r²SCAN run on Nb6AgHg3 (No. 38) finished: average volume per atom = 19 Å3/atom
GGA-PBEsol run on Ba2CuSi3 (No. 69) finished: average volume per atom = 24 Å3/atom
r²SCAN run on Sc2HfZn6 (No. 191) finished: average volume per atom = 17 Å3/atom
HSE run on Pb2CdTeSe2 (C2) finished: average volume per atom = 29 Å3/atom